DFT results

Be2Zn3CdSe2Te4 in No. 5 by r²SCAN → hole conductivity effective mass (directional harmonic mean) 0.277 m0
Sn2GeS3Se3 in P3m1 by r2SCAN+D3(BJ) → hole conductivity effective mass (directional harmonic mean) 0.649 m0
SrAlGaSe4 in Ama2 by MS2 (remark: doubtful) → hole conductivity effective mass (directional harmonic mean) 0.742 m0
CsIn4Br5 in I4/m by LAK → hole conductivity effective mass (directional harmonic mean) 0.689 m0